{"formula": "ZrSnSe4", "sg": "#164", "xc": "LDA (VWN)", "remark": "doubtful: the gap is so narrow that the bands may be crossed or inverted", "calculated band-gap energy [eV]": 0.03}